First-principles data

GGA-PBEsol predicts that CdPbTe2 in P3m1 (remark: doubtful) has a hole mass (harmonic mean over directions) of 0.438 m_e.
LDA predicts that TaNbN2 in C2 (uniaxially strained by -1.2% along [100]) has a hole mass (harmonic mean over directions) of 0.788 m_e.
LDA gives Ge2Y2O5 in P-3m1 a hole mass (harmonic mean over directions) of 1.559 m_e.
LDA gives chalcopyrite magnesium silicon phosphide in I-42d ((001) biaxial strain, ε = +1.5%) a hole mass (harmonic mean over directions) of 0.323 m_e.
MS2 gives a sheet of CdPbO2 (+2% biaxial strain in its plane) a hole mass (harmonic mean over directions) of 0.529 m_e.
TASK predicts that ScGaInAlO6 in Cm (uniaxially strained by +1.6% along [010]) (remark: doubtful) has a hole mass (harmonic mean over directions) of 2.217 m_e.
GGA-PBE predicts that titanium orthosilicate in Cmmm has a hole mass (harmonic mean over directions) of 1.820 m_e.
GGA-PBEsol predicts that smithsonite (zinc carbonate) in R-3c has a hole mass (harmonic mean over directions) of 1.661 m_e.
GGA-PBE gives Al2GeSiO7 in Cm (remark: doubtful) a hole mass (harmonic mean over directions) of 1.936 m_e.
r²SCAN+D3(BJ)-ATM gives LaBiAl2O6 in P4/mmm (remark: doubtful) a hole mass (harmonic mean over directions) of 1.228 m_e.
GGA-PBEsol gives YLu2ScO6 in R3 ((11-20) biaxial strain, ε = +1%) (remark: doubtful) a hole mass (harmonic mean over directions) of 1.211 m_e.
GGA-PBEsol gives Mg4S3Te in P3m1 a hole mass (harmonic mean over directions) of 0.445 m_e, a shear modulus (Hill average) of 15.48 GPa, a Young's modulus (Hill average) of 42.13 GPa, an elastic constant C11 of 74.62 GPa and an elastic constant C12 of 42.54 GPa.
GGA-PBEsol predicts that CuGaI4 in I-4 has a hole mass (harmonic mean over directions) of 0.726 m_e.
r²SCAN gives a freestanding sheet of ScTeCl (uniaxial strain of +1% parallel to the shortest primitive vector) a hole mass (harmonic mean over directions) of 1.631 m_e, an energy relative to the unstrained cell of 0.134 meV/atom and a uniaxial stress, positive in tension of 0.122 N/m.
LDA gives SrSnBr4 in P4/nmm a hole mass (harmonic mean over directions) of 0.958 m_e.
BLYP gives a freestanding sheet of Ga4TeSeS2 a hole mass (harmonic mean over directions) of 0.251 m_e.